First-principles data

one Ne atom on free-standing monolayer h-BN with a divacancy, at the transition state for passing through by r²SCAN+rVV10 (remark: bonds of the sheet break open) → strain energy of the sheet 2.36 eV, net magnetic moment 0.00 μB
corundum (alumina), Vac$_{\mathrm{Al}}$-C$_{\mathrm{Al}}$ complex, charge +3, spin 5/2, about C1 symmetry, nucleus: C with 3 O at 1.28 to 1.29 Å, part of the defect, 6.48 Å from the atom with the most spin by HSE06 → isotropic ¹³C hyperfine coupling constant 0.01 MHz, ¹³C anisotropic hyperfine parameter b (A∥ = a + 2b) 0.20 MHz, net unpaired spin inside the atomic Voronoi polyhedron 0.000 electrons
acid hydrolysis of the Si–O bond in the SiO$_{2}$ cluster model Si(OSiH$_{3}$)$_{3}$-OSiH$_{3}$ by aqueous H$_{3}$O⁺, 3 further explicit waters, etchant at 1 mol/L, associative path by PBE0-D3(BJ)/SMD//B3LYP-D4 (remark: this method missed its lab check; the vibrations don't confirm a saddle; probably too high, as the hydronium must stay beside the bond) → activation free energy at 25 °C (largest rise from the reactants or any earlier minimum) 100.8 kJ/mol, decadic logarithm of the Eyring–Polanyi rate per bond in s⁻¹ at 25 °C with etchant at 1 mol dm⁻³ -4.9
wurtzite GaN alloyed with Sr and Sn at 12.5% and 12.5% of the cation sites, respectively, stress-free, one quasi-random Ga36Sr6Sn6N48 cell by LDA (remark: the same calculation in HSE06 missed its lab check) → calculated bandgap (counting any defect levels) 0.31 eV
an isolated pair of neutral Rb and Zr atoms, lowest electronic state found, relative to the separate atoms by scalar-relativistic Hartree-Fock (remark: not checked against measurements) → V(r = 0.7 Å) 738.4 eV, V(r = 0.8 Å) 470.5 eV, V(r = 0.9 Å) 310.6 eV, V(r = 1 Å) 208.9 eV, V(r = 1.1 Å) 143.6 eV, V(r = 1.2 Å) 98.70 eV
zinc telluride, point defect Mg$_{\mathrm{i}}$ by DD-RSH-CAM (remark: a lower state may be missing; the guest may have taken a host atom's site; spin-orbit coupling matters here, and is left out; this method missed its lab check) → (2+/0) CTL above the VBM 1.62 eV, (2+/0) CTL below the CBM 1.19 eV
interstitial H near the interface of pseudomorphic Si on Si0.75Ge0.25(001), 8.2 Å into the Si0.75Ge0.25 from interface 1, bonded to 2 Si at charge +1, bonded to 1 Si at charge -1 by HSE06 (remark: one site in one model; this method missed its lab check) → effective correlation energy U for defect charge q = 0 -0.46 eV
rhodium (space group Fm$\bar{3}$m), suspended (110)-oriented film, 0.67 nm in thickness,, 5 atomic layers, with 9.8 F atoms/nm² adsorbed in an ordered layer on the top face by RPBE on rescaled r²SCAN geometries (remark: functionals differ widely on its moments) → largest atomic moment, m$_{max}$ 0.00 μB
polar orthorhombic (Pca21) ZrO2 with Sc on 6.25% of the cation sites and F on 3.12% of the anion sites, stress-free, one quasi-random Zr30Sc2O62F2 cell by PBEsol → direction-averaged clamped-strain static permittivity 25.5, long-axis (a) static dielectric constant, strain-clamped 22.1, ε$_{22}$(0), electronic plus ionic, at fixed strain 27.5, low-frequency dielectric constant along [001], the polar axis, at constant strain 27.0
Si–Si scission by HCl(aq) in SiH$_{3}$-SiH$_{3}$ (Si cluster model), 3 further explicit waters, etchant at 1 mol/L, its parts already together, direct path with no adduct by DLPNO-CCSD(T)/CBS//B3LYP-D4 plus ωB97M-V/SMD solvation (remark: this method missed its lab check; the change with temperature is unreliable) → log10 k (Eyring, per bond, k in s⁻¹, 80 °C, 1 M preassociated etchant) -8.5
substrate-free ($\bar{2}$01) film of beta-Ga$_{2}$O$_{3}$ (C2/m) made up of 6 cationic layers, indexed on a 12.2 × 3.0 × 5.8 Å cell, 2×1 cell, with 2 H2O taken up on each face per 45 Å² cell by PBEsol on r²SCAN+rVV10 geometries (remark: not checked against measurements; sensitive to the arrangement of H) → absolute value of the vacuum-level discontinuity across the film 0.01 eV
MoP (space group P-6m2), free-standing 3.98 nm thick (0001) film, 25 atomic layers, both faces Mo-terminated by RPBE on rescaled r²SCAN geometries (remark: not checked against measurements) → E − E$_{bulk}$ per atom (0 K, μ of excess atoms set to that of metallic Mo) 0.134 eV atom⁻¹, 0 K surface excess energy per nominal area with a metallic Mo reservoir for off-stoichiometric atoms 2.92 J m⁻²